Simulation summary

Pt3ZrGe2Si2 (Pm) was studied in SG4, where its volume equals 16.8 Å³/atom. Within PBEsol, ScAuGa (C2/m) is found to have a density of states within about 0.2 eV of the Fermi energy of 0.499 states/eV per atom and a structural energy difference relative to the P-6m2 form of 22.07 meV atom⁻¹. Within LDA (VWN), Pt2In (P63/mmc) (+1% biaxial strain in the (0001) plane) is found to have a density of states within about 0.2 eV of the Fermi energy of 0.346 states/eV per atom. ordered CsK0.5Rb0.5S3 (Cm) was studied in HSE06, where its volume equals 32.8 Å³/atom. Sn3Ge2Si7 (Cm) (+2.4% uniaxial strain along [001]) was studied in PET-OMat-S (machine-learned potential), where its strain energy equals 3.108 meV atom⁻¹ and its uniaxial normal stress (compression negative) equals 1.794 GPa. Within r²SCAN+D3(BJ), LuSe5 (Cmcm) (+3% isotropic strain within the (010) plane) is found to have a density of states within about 0.4 eV of the Fermi energy of 0.549 states/eV per atom, a strain energy of 14.27 meV atom⁻¹ and an average in-plane stress (σxx + σyy)/2 (tensile > 0) of 2.446 GPa. NbMnO3 (R-3c) (collinear AFM, moments changing sign from one (0001) plane to the next) was studied in r²SCAN, where its density of states within about 0.2 eV of the Fermi energy equals 0.613 states/eV per atom, its highest spin moment of any atom equals 4.453 Bohr magnetons and its energy relative to the FM-initialized state equals 134.0 meV per Mn atom. Bi2TeI (R-3m) (-2.4% isotropic strain within the (0001) plane) was studied in revTPSS, where its calculated band-gap energy equals 0.00 eV. SnTi2PbO6 (Amm2) (uniaxial ε_[100] = -1.5%, ε⊥ = 0) was studied in HSE06, where its calculated band-gap energy equals 2.57 eV. Within r²SCAN+rVV10, AlNi4Y2Ge3 (P-4m2) (uniaxial strain ε = -1.5% along [100]) is found to have a calculated band-gap energy of 0.00 eV. BaMg3O4 (Cmmm) was studied in PBEsol (remark: doubtful), where its directionally averaged hole effective mass (harmonic mean) equals 1.040 m0. Au2GeO3 (Imm2) was studied in MACE-MPA-0 (machine-learned potential), where its volume equals 15.9 Å³/atom. Within PBEsol, CuNi2Ru3 (P3m1) is found to have a density of states within about 0.2 eV of the Fermi energy of 1.052 states/eV per atom. Within r²SCAN, RhCrCoSe4 (Cm) (lattice fixed to that of CoTiRhSe4) is found to have a magnetization M of 0.57 Bohr magnetons per atom. Within mBEEF, Al2CuPt3 (P3m1) (lattice fixed to that of Ni3CuAl2) is found to have a density of states within about 0.2 eV of the Fermi energy of 0.427 states/eV per atom. Within PET-OMat-S (machine-learned potential), Co6NbTi (Fm-3m) is found to have a bulk elastic modulus of 200 GPa.